Computed values

Q: What does DFT (r2SCAN) give for an O atom (bonded to 2 In, 1 Ga and 1 Zn; 3.19 Å from the defect) at an O vacancy holding one H (charge -1; as H on metal; the missing O was bonded to 3 In and 1 Zn; nearest metals Zn at 1.5 Å, Zn at 1.7 Å, Zn at 1.8 Å, Zn at 2.4 Å and Zn at 3.2 Å) in amorphous InGaZnO₄ (remark: not checked against measurements; a learned potential made the glass; metals trap two of the electrons, and in HSE06 such forms are almost never as stable as charge +1; includes a lasting rearrangement of the glass; without the cell's charged background, about 0.2 eV higher per unit of positive charge; with the core hole its sign may differ)?
A: The initial-state O 1s binding-energy shift (relative to its element's mean in the defect-free film) is 0.18 eV and the initial-state O 1s binding-energy shift (relative to the same atom without the defect) is -0.06 eV.